Calculated properties

Formula; Symmetry; Method; Hole mass (harmonic mean over directions) [m_e]
Br2 Ca1 Hg1; R-3m, no. 166; r2SCAN; 1.715